Gd4PtHg2Ga (Pmmm, no. 47)
functional: r²SCAN+SOC
N(E) within ~0.2 eV of E_F: 0.726 states/eV per atom
maximum local spin moment: 6.873 μB
max. abs. orbital moment on a single atom: 0.032 μB

Au5Zn4Ge (P4/mmm, no. 123), 16 GPa
functional: mBEEF
N(E) within ~0.2 eV of E_F: 0.208 states/eV per atom

In2Se (P-3m1)
functional: DFT-LDA
N(E) within ~0.2 eV of E_F: 0.306 states/eV per atom

V6NiPd (Pm-3, no. 200)
functional: r2SCAN meta-GGA
N(E) within ~0.2 eV of E_F: 1.429 states/eV per atom

Zr2Si (P4/nmm, no. 129)
functional: DFT (PBEsol)
N(E) within ~0.2 eV of E_F: 0.599 states/eV per atom

RbSiO (I4/mmm, no. 139)
functional: r2SCAN meta-GGA
N(E) within ~0.2 eV of E_F: 0.196 states/eV per atom

BaIrRhO6 (P312, no. 149)
functional: vdW-DF-C09
remark: doubtful: the average over energy may be far from the value at the Fermi level itself, and can even change the other way
N(E) within ~0.2 eV of E_F: 0.668 states/eV per atom

Ta3Mn2Ag (P4/mmm, no. 123), constrained to the Hf3Mn2Ag lattice
functional: HSE06 hybrid DFT
N(E) within ~0.2 eV of E_F: 0.580 states/eV per atom

BaCu4P2 (R-3m)
functional: r2SCAN meta-GGA
N(E) within ~0.2 eV of E_F: 0.227 states/eV per atom

Hf2NbSe3Te3 (P3m1, no. 156), +2% biaxial strain parallel to (0001), zero out-of-plane strain
functional: LAK
N(E) within ~0.2 eV of E_F: 0.426 states/eV per atom

Cu5CoPd3Pt (Pmm2)
functional: HSE06 hybrid DFT
N(E) within ~0.2 eV of E_F: 0.305 states/eV per atom
spin polarization near E_F: -9.79 %
maximum local spin moment: 2.448 μB

Cr3Co4 (I4/mmm)
functional: DFT (PBEsol)
remark: doubtful: it relaxed to a cell whose proportions differ from the given one's by over 8%
N(E) within ~0.2 eV of E_F: 1.484 states/eV per atom
spin polarization near E_F: -25.25 %
maximum local spin moment: 1.113 μB

Sc4C2SbAs (P-6m2, no. 187), (11-20)-plane biaxial strain: +1%
functional: WC
N(E) within ~0.2 eV of E_F: 0.306 states/eV per atom

Cs2NbBr4I2 (I4/mmm)
functional: r²SCAN-L
remark: doubtful: a missing or small moment may come from starting with too little spin, or none
N(E) within ~0.2 eV of E_F: 1.246 states/eV per atom

Br (Immm, no. 71)
functional: r²SCAN+rVV10
N(E) within ~0.2 eV of E_F: 0.526 states/eV per atom
⟨v_F⟩: 8.683 10⁵ m/s
relative energy E_rel (reference: Cmce structure): 121.4 meV per atom

RuNi2Pt2Pd (P4/mmm, no. 123), (001)-plane biaxial strain: -2%
functional: r2SCAN meta-GGA
N(E) within ~0.2 eV of E_F: 1.244 states/eV per atom
spin polarization near E_F: -44.70 %
maximum local spin moment: 0.834 μB

CrFeIr2 (Pmmm), +2% biaxial strain in the (001) plane
functional: DFT (PBEsol)
remark: doubtful
N(E) within ~0.2 eV of E_F: 1.037 states/eV per atom
⟨v_F⟩: 3.284 10⁵ m/s
spin polarization near E_F: -4.22 %
maximum local spin moment: 2.427 μB
magnetocrystalline anisotropy per atom (positive favours an easy axis over an easy plane): -0.360 meV per atom
MAE per unit volume (positive for easy-axis anisotropy): -4.404 MJ/m³

Ga3AlN2As2 (Pm, no. 6)
functional: TASK
N(E) within ~0.2 eV of E_F: 0.081 states/eV per atom

MAX-phase Ti2GaN
functional: HISS+SOC
N(E) within ~0.2 eV of E_F: 0.313 states/eV per atom

Nb2CoCu (I4/mmm)
functional: DFT (PBEsol)
N(E) within ~0.2 eV of E_F: 0.892 states/eV per atom

Au3Mg4 (I4/mmm), +2.4% biaxial strain in the (110) plane
functional: DFT (PBEsol)
N(E) within ~0.2 eV of E_F: 0.315 states/eV per atom
strain energy: 9.774 meV per atom
⟨σ_∥⟩ (tension positive): 3.387 GPa

GePtS2Te2 (P-3m1, no. 164)
functional: r²SCAN+rVV10
N(E) within ~0.2 eV of E_F: 0.532 states/eV per atom

K2ZrTaN6 (Fm-3m, no. 225)
functional: rSCAN
N(E) within ~0.2 eV of E_F: 1.192 states/eV per atom

Zr6OsNi (I4/mmm, no. 139)
functional: r2SCAN meta-GGA
N(E) within ~0.2 eV of E_F: 0.947 states/eV per atom